Simulation summary

HBr/bixbyite-In2O3(111) (clean surface) (coverage 0.56 per nm², reacted: split into Br (on In) and H (on O), 1 Br-H bond opened) was studied in r2SCAN+rVV10 (remark: not checked against measurements; other products may be lower), where its adsorption energy of the reacted state relative to the gas-phase molecule (negative if exothermic) equals -3.06 eV.

Within RPBE//r2SCAN+rVV10, bis(cyclopentadienyl)dimethylhafnium adsorbed on bare W(110) (1.13 nm² cell) (remark: not checked against measurements; the adsorbed molecule has a nearly broken bond) is found to have a ΔE_ads for the molecularly adsorbed state (negative = stable) of -0.92 eV.

iPrOH adsorbed on bare C54-TiSi2(001) (molecular adsorbate, areal density 0.64 nm⁻²) was studied in r2SCAN+rVV10 (remark: the thin slab distorts; the surface is metastable, as it has a lower form), where its shortest bond length between an O atom of the adsorbate and an Ti atom of the surface equals 2.12 Å and its largest adsorption-induced change in C-O bond length equals 0.026 Å.

Within optB88-vdW//rev-vdW-DF2, the reaction AlH(iPr-amd)* → Al(iPr-amd)* + H* on Co(0001) (iPr-amd: N,N'-diisopropylacetamidinate) (remark: this method puts whole depositions too far uphill) is found to have a ΔE_rxn (species adsorbed separately) of -1.34 eV.

Bis(diethylamino)silane adsorbed on a full inhibitor layer of (dimethylamino)trimethylsilane (bound by SiMe3(NMe2) → SiC5H14N* + ½ H2; 1.9 per nm²), less one molecule per cell, on clean Ru(0001) (1.57 nm² surface unit cell, gas-phase pressure of 10 Pa) was studied in transition-state theory on r2SCAN+rVV10 (remark: not checked against measurements; the inhibitors move aside, over an unknown barrier; with estimated vibrations), where its common logarithm of the fraction of sites occupied by the intact molecule at equilibrium at 250 °C, disregarding reactions equals 0.0.

Within rev-vdW-DF2, scission of surface-bound Ir(CH2CHCH2)(CO)3 into surface-bound Ir(CH2CHCH2)(CO)2 and CO on the Al/Ir termination of IrAl(110) is found to have a breaking Ir-C bond distance at the TS of 2.60 Å, an absolute value of the transition-state imaginary frequency, frozen slab of 9 cm⁻¹, a net charge on the adsorbate at the saddle point (Bader partitioning) of -1.14 e and a ZPE correction to the forward barrier of -0.05 eV.

The N_{O} defect in monoclinic indium gallium zinc oxide (InGaZnO4) (#10) (cations ordered, O site, first shell of 2 Ga + 2 Zn with mean distance 1.99 Å, m_tot = 1 μB at q = +2 and 2 μB at q = +1, metastable (not lowest-energy) state at q = +1) was studied in DD-r2SCAN (remark: one charge is never the lowest (negative U); from an extrapolated curve; such barriers missed their lab check, and real ones can be far lower), where its classical barrier for electron capture at charge state +2 (configuration-coordinate diagram) equals 0.07 eV, its non-radiative electron-capture barrier by Marcus theory, starting from charge state +2 equals 0.10 eV and its Marcus barrier for valence-band hole capture by the +1 charge state equals 1.79 eV.

the BN(a) → B(a) + N(a) dissociation step on the Al/Rh-terminated RhAl(110) facet was studied in optB88-vdW//rev-vdW-DF2 (remark: the same calculation in rev-vdW-DF2 missed its lab check), where its activation energy (E_a) relative to the adsorbed reactant state equals 1.79 eV.

An In atom (neighbours O at 2.04, 2.15, 2.16 and 2.29 Å; H at 1.85 Å; nearest metal In at 3.22 Å; 1.85 Å from the defect) at an O vacancy holding one H (charge +1; as H on metal; the missing O was bonded to 2 In, 1 Ga and 1 Zn; nearest metals In at 2.0 Å, In at 2.2 Å, Ga at 2.3 Å, Zn at 2.9 Å and Ga at 3.3 Å) in amorphous mixed oxide of indium, gallium and zinc in the atomic proportions 3:1:2 was studied in r2SCAN ΔSCF (remark: not checked against measurements; a learned potential made the glass; without the cell's charged background, about 0.2 eV higher per unit of positive charge), where its In 3d XPS binding energy shift vs. the mean over In atoms in the defect-free film equals 0.03 eV.

The Ga_{i} defect in β-Ga2O3 (overall spin moment 0 μB when the defect charge is +3, 1 μB when it is +2) was studied in HSE06 (remark: one charge is never the lowest (negative U)), where its triple donor level (+3/+2) above E_v equals 3.64 eV and its triple donor level (+3/+2) below E_c equals 0.56 eV.

Within r2SCAN, F-segregated W(001)/TiN(001) coincidence interface (area per solute 0.80 nm², supercell with 8:9 surface cells, rotation angle 45°, in-plane strains in TiN of -0.2% and -0.2%) (remark: this method missed its lab check; an idealized interface, with no sites tried inside the TiN) is found to have a Rice-Wang embrittlement energy per solute atom, signed negative for embrittlers and positive for cohesion enhancers, solute ending up on the TiN fracture surface of -1.62 eV and a ΔW_sep/A, solute on the TiN fracture surface of -0.32 J m-2.

Within LAK on r2SCAN geometries, a Zn atom (bonded to 4 O; 3.90 Å from the defect) at an O vacancy (charge 0; the missing O was bonded to 4 Zn; nearest metals Zn at 1.7 Å, Zn at 1.8 Å, Zn at 2.0 Å, Zn at 2.1 Å and Zn at 2.8 Å) in amorphous mixed oxide of indium, gallium and zinc in the atomic proportions 1:1:4 (remark: such values missed their lab check; a learned potential made the glass; the sign means little, as η is near 1) is found to have a nuclear quadrupole coupling constant C_Q of ⁶⁷Zn of 14.2 MHz.